bare Cu(100) following bromine adsorption, 3.9 × 10¹⁴ cm⁻² Br added, surface area of 1.01 nm² per cell
functional: r2SCAN+rVV10
number of broken back bonds per cell: 0.0

amorphous InGaZnO4 with a low mass density of 5.53 g cm⁻³, O atom (bonded to 3 In and 1 Ga; 3.64 Å from the defect) at interstitial H (charge +1; as a hydroxyl; nearest metals Ga at 2.3 Å, In at 2.8 Å, In at 2.9 Å, In at 3.2 Å and In at 3.3 Å)
functional: HSE06 on r2SCAN geometries
remark: such values missed their lab check; a learned potential made the glass
C_Q(¹⁷O): -2.35 MHz

ZrCl4 adsorbed on the hydroxylated (0001) surface of α-Al2O3, with 15.3 bridging OH groups per nm², intact molecule, surface coverage 0.73 nm^-2
functional: r2SCAN+rVV10
surface deformation energy: 1.72 eV
ΔE_def of the adsorbate: 3.13 eV
interaction energy of adsorbate and substrate frozen in their adsorbed geometries: -7.54 eV
nonlocal dispersion contribution to the adsorption energy: -0.59 eV
adsorption ΔZPE: 0.03 eV
highest adsorbate harmonic frequency: 325 1/cm

clean (100)-oriented TiN surface, reaction Ru(dmbd)(CO)3 → Ru(CO)3* + dmbd* (Ru(dmbd)(CO)3 = tricarbonyl(2,3-dimethylbutadiene)ruthenium) at a full inhibitor layer of butylphosphonic acid (bound by BuPO3H2 → PC4H10O3* + ½ H2; 5.6 per nm²), lateral cell area 1.78 nm², under 10 Pa of gas
functional: transition-state theory on r2SCAN+rVV10
remark: not checked against measurements; a structure isn't fully relaxed; a surface atom is drawn up, over an unknown barrier; from a constrained structure, not a true saddle; its electronic state is in doubt; the inhibitors move aside, over an unknown barrier; with estimated vibrations
log10 of the frequency factor for reaction of the adsorbed molecule in s⁻¹ at 250 °C: 11.1
log10 of the rate constant from the adsorbed state in s⁻¹ at 250 °C: -80.1

methylated amorphous SiO2 (a model of SiOCH), with 2.8 Si-CH3 and 1.4 OH per nm², reaction O-H* + BuCN → O-(BuCN·H)* (BuCN = pentanenitrile), 1.45 nm² cell, gas at 10 Pa
functional: transition-state theory on HSE06-D3(BJ)//r2SCAN+rVV10
remark: r2SCAN+rVV10 missed its lab check on sticking probabilities; one patch of a glass that a learned potential made; the slab may have a lower form
Arrhenius activation energy at 250 °C, relative to the adsorbed state: 2.22 eV
log10 of the rate constant from the adsorbed state in s⁻¹ at 250 °C: -9.0
base-10 logarithm of the reverse rate coefficient in s⁻¹ at 250 °C: -5.4
log10 of the gross forward rate per site in s⁻¹ at 250 °C, not corrected for the reverse reaction: -13.6

zinc-blende CdS in F-43m, Fe on Cd's site
functional: HSE06 hybrid DFT
remark: this method missed its lab check
highest stable defect charge state: 1 e
lowest value of q among the stable charge states: 0.00 e

an adlayer of MoCp on Mo(111), 1.2 nm² cell
functional: rev-vdW-DF2
remark: not checked against measurements; a forced packing, past saturation
mean formation energy per adsorbate at 4.2 per nm², against Mo(s), CH4(g) and H2(g): 4.38 eV
mean formation energy per adsorbate at 5.8 per nm², against Mo(s), CH4(g) and H2(g): 5.33 eV

GaN, complex formed by interstitial H and Sc on the Ga site, charge state -1, Cs symmetry
functional: r2SCAN meta-GGA
average H–Ga bond length over 2 bonds to the defect H: 1.850 Å
total spin magnetic moment: 0 μB

polar o-phase (Pca21) HfO2 (001) layer between two grounded Ni-terminated NiSi2 (001) contacts, idealized single-domain stack with sharp interfaces, film of 8 cation planes, its in-plane lattice imposed on NiSi2 (CaF2 prototype), polarization taken as the change from cubic fluorite
functional: r2SCAN+rVV10
remark: not checked against measurements; the electrode is strained by up to 6.7%
ratio of the out-of-plane polarization in the middle of the film to that of the bulk: 107 %

amorphous In-Ga-Zn oxide (In:Ga:Zn = 5:1:3), O atom (of a hydroxyl; neighbours Zn at 2.04 Å (which has 5 O), In at 2.13 Å (6 O), In at 2.47 Å (4 O); H at 0.985 Å; 0.98 Å from the defect) at interstitial H (charge -1; as a hydroxyl; nearest metals Zn at 2.4 Å, In at 2.5 Å, In at 2.6 Å, In at 2.9 Å and In at 3.1 Å)
functional: r2SCAN meta-GGA
remark: such values missed their lab check; a learned potential made the glass; it may ionize in a larger cell; metals trap two of the electrons, and in HSE06 such forms are almost never as stable as charge +1; includes a lasting rearrangement of the glass
C_Q(¹⁷O): -4.65 MHz
asymmetry parameter η of the electric field gradient tensor: 0.46

amorphous In-Ga oxide (In:Ga = 1:1), In atom (bonded to 5 O at 2.02 to 2.22 Å), defect-free, quenched sample 3
functional: HSE06 on r2SCAN geometries
remark: such values missed their lab check, which had only other elements; a learned potential made the glass
¹¹⁵In quadrupolar coupling constant C_Q: -327 MHz

β-Si3N4(0001) with 6.0 NH2 and 6.0 NH per nm², reaction N-H* + SiH2Cl2 → N-SiH2Cl* + HCl (first ligand exchange), 1.50 nm² cell
functional: transition-state theory on HSE06-D3(BJ)//r2SCAN+rVV10
remark: r2SCAN+rVV10 missed its lab check on barriers; the products lie above the transition state; the saddle may be that of another motion
base-10 logarithm of the rate constant (s⁻¹) at 300 °C, with the adsorbed state as the initial state: 9.6
base-10 logarithm of the rate constant (s⁻¹) at 400 °C, with the adsorbed state as the initial state: 10.0

gaseous SeHBr⁻, doublet, anion of: bromohydridoselenium
functional: ωB97X-D3(BJ)
r(Se-H): 1.462 Å
r(Se-Br): 2.915 Å
Br-Se-H bond angle: 84 deg

gaseous NHtBu⁻, singlet, anion of: tert-butylaminyl radical
functional: ωB97X-D3(BJ)
lowest CH3 Hirshfeld group charge: -0.12 e
highest q_Hirshfeld among the CH3 groups: -0.09 e
Hirshfeld charge on the C atom not bonded to H: -0.08 e
Hirshfeld fragment charge q(NH): -0.58 e

amorphous phase of In-Ga-Zn-O with 10:1:1 cation stoichiometry, O atom (neighbours Ga at 1.86 Å (which has 4 O), In at 2.15 Å (6 O), In at 2.20 Å (6 O), In at 2.32 Å (7 O)), pristine, quenched model 1, 1 eV broadening, energies calibrated against the measured ZnO peak
functional: LAK with a full core hole on r2SCAN geometries
remark: such values missed their lab check; a learned potential made the glass
oxygen K-edge photoabsorption onset (defined by σ reaching 0.25 Mb): 532.21 eV
O K-edge XAS centroid (528–548 eV): 538.61 eV
photon energy of the 1st of 2 absorption maxima at the oxygen K edge: 533.7 eV
position of the 2nd of 2 oxygen K-edge absorption peaks: 538.4 eV

zinc-blende-type Al0.83Sc0.17N alloyed with La at a cation fraction of 8.33%, zero stress, one Al36Sc8La4N48 special quasirandom structure (SQS)
functional: r2SCAN+rVV10
remark: not checked against measurements
lattice constant a: 4.543 Å